First-principles data

Zr3CoAl3Sn2 [P31m], neutral Co-on-Sn antisite, 27-atom cell | optB88-vdW | net spin magnetic moment per cell: 0.006 μB | highest spin moment of any atom: 0.001 μB
Bi2Sb4Se3Te6 [Cm], 2D slab, 2-layer stack | r2SCAN+D3(BJ) (remark: doubtful) | electron affinity (EA): 4.46 eV